Formula & Symmetry & Case & Method & Remark & Computed band gap [eV] \\
\hline
AsTe & Fm-3m & - & HISS+SOC & - & 0.0 \\
barium calcium iridium oxide (BaCaIr2O8) & C2 & - & BLYP & - & 0.0 \\
Ti5C2N3 & Immm & under biaxial strain of +3% in the (001) plane & optB86b-vdW & - & 0.0 \\
intermetallic AuCu4In & Cmmm & - & HSEsol & - & 0.0 \\
Mg2Y2MnS6 & C2/m & on the lattice of Mg2Sc2MnS6 & PBEsol & doubtful: the gap is so narrow that the bands may be crossed or inverted & 0.1 \\
intermetallic VRh8 & I4/mmm & pressure: 9 GPa & r2SCAN+SOC & - & 0.0 \\
HgCdSeTe & P3m1 & - & PBEsol0 & - & 0.9 \\
YHfGe & I4/mmm & - & MS2 & - & 0.0 \\